First-principles data

r²SCAN run on L12 Al3Zr(111) with one adsorbed Cl atom per cell, 116 Å² surface cell finished: mean Al-Cl bond length between added atoms and substrate = 2.54 Å, mean Zr-Cl bond length between added atoms and substrate = 2.70 Å
r²SCAN run on Al-terminated CsCl-type NiAl(100) with one adsorbed Cl atom per cell, 131 Å² surface cell finished: mean Al-Cl bond length between added atoms and substrate = 2.17 Å